DFT results

Q: What does DFT-LDA give for MnAu (#221) (remark: not the ground state)?
A: The V/N is 15.2 Å³/atom.